Calculated properties

We ran DFT (LDA) on MgAlIn2 (I-4m2) (+3% biaxial strain in the (001) plane) and found that its D(E) averaged from about 0.2 eV below to about 0.2 eV above E$_{F}$ is 0.391 states/eV per atom, its mean magnitude of the group velocity on the Fermi surface is 12.31 10⁵ m/s and its average in-plane stress (σ$_{xx}$ + σ$_{yy}$)/2 (tensile > 0) is 0.914 GPa.
We ran SCAN+rVV10 on tetragonal Ti$_{2}$Co (I4/mcm, #140) (in the Zr$_{2}$Co lattice) and found that its D(E) averaged from about 0.2 eV below to about 0.2 eV above E$_{F}$ is 1.281 states/eV per atom.
When tetragonal NbMoN (P4/nmm, #129) (under biaxial strain of -2% in the (001) plane) is calculated with DFT (PBEsol), the D(E) averaged from about 0.2 eV below to about 0.2 eV above E$_{F}$ is 0.271 states/eV per atom, the energy relative to the unstrained structure is 21.73 meV atom⁻¹ and the average in-plane stress (σ$_{xx}$ + σ$_{yy}$)/2 (tensile > 0) is -14.74 GPa.
When orthorhombic TiNbRu$_{3}$Ga (Amm2, #38) (+3% [001] uniaxial strain, lateral dimensions fixed) is calculated with HSEsol, the D(E) averaged from about 0.2 eV below to about 0.2 eV above E$_{F}$ is 0.105 states/eV per atom, the energy relative to the unstrained structure is 16.33 meV atom⁻¹ and the axial stress under uniaxial loading (tensile positive) is 11.95 GPa.
When trigonal Pt$_{3}$Au$_{2}$ (P$\bar{3}$m1, #164) (under biaxial strain of +3% in the (11$\bar{2}$0) plane) is calculated with DFT (PBEsol), the D(E) averaged from about 0.2 eV below to about 0.2 eV above E$_{F}$ is 0.952 states/eV per atom, the energy relative to the unstrained structure is 28.03 meV atom⁻¹ and the average in-plane stress (σ$_{xx}$ + σ$_{yy}$)/2 (tensile > 0) is 9.473 GPa.
When cubic Co$_{8}$N (Fm$\bar{3}$m, #225) (in the Mn$_{8}$N lattice) is calculated with DFT (r2SCAN), the D(E) averaged from about 0.2 eV below to about 0.2 eV above E$_{F}$ is 0.818 states/eV per atom, the near-E$_{F}$ spin polarization is -70.25 % and the maximum local spin moment is 2.107 μ_B.
We ran hybrid DFT (HSE06) on ZrPtCu2 (Cmcm) and found that its D(E) averaged from about 0.2 eV below to about 0.2 eV above E$_{F}$ is 0.410 states/eV per atom.
When tetragonal SrMg$_{2}$InSn (I4mm, #107) is calculated with DFT (r2SCAN), the D(E) averaged from about 0.2 eV below to about 0.2 eV above E$_{F}$ is 0.234 states/eV per atom.
We ran DFT (LDA) on δ-AuSn (P6$_{3}$/mmc, #194) and found that its D(E) averaged from about 0.2 eV below to about 0.2 eV above E$_{F}$ is 0.328 states/eV per atom and its mean magnitude of the group velocity on the Fermi surface is 11.43 10⁵ m/s.
When tetragonal V$_{5}$Co (P4/mmm, #123) is calculated with DFT (PBEsol), the D(E) averaged from about 0.2 eV below to about 0.2 eV above E$_{F}$ is 1.072 states/eV per atom, the shear modulus (VRH average) is 54.31 GPa, the VRH Young's modulus is 150.2 GPa, the c$_{11}$ is 302.4 GPa, the c$_{12}$ is 190.7 GPa and the c$_{13}$ is 150.7 GPa.
We ran DFT (LDA) on tetragonal Ag$_{5}$Al (P4/mmm, #123) and found that its D(E) averaged from about 0.2 eV below to about 0.2 eV above E$_{F}$ is 0.281 states/eV per atom.
When monoclinic Sr$_{2}$N$_{2}$Cl (C2/c, #15) (in the Ba$_{2}$N$_{2}$Cl lattice) is calculated with hybrid DFT (HSE06) (remark: doubtful: a missing or small moment may come from starting with too little spin, or none), the D(E) averaged from about 0.2 eV below to about 0.2 eV above E$_{F}$ is 0.159 states/eV per atom.